We ran r2SCAN+rVV10 on NiBSe3 (space group C2/m) and found that its Ni-projected mean phonon frequency is 248 cm⁻¹, its B-projected mean phonon frequency is 593 cm⁻¹ and its Se-projected mean phonon frequency is 171 cm⁻¹.
We ran r2SCAN+rVV10 on RhTe6Br3 (space group R-3c) and found that its Rh-projected mean phonon frequency is 183 cm⁻¹, its Te-projected mean phonon frequency is 116 cm⁻¹ and its Br-projected mean phonon frequency is 83 cm⁻¹.
When SrPd2P2 (space group I4/mmm) is calculated with r²SCAN, the Sr-projected mean phonon frequency is 133 cm⁻¹, the Pd-projected mean phonon frequency is 87 cm⁻¹ and the P-projected mean phonon frequency is 253 cm⁻¹.
We ran r²SCAN on NiAs-type IrSn and found that its Ir-projected mean phonon frequency is 112 cm⁻¹ and its Sn-projected mean phonon frequency is 143 cm⁻¹.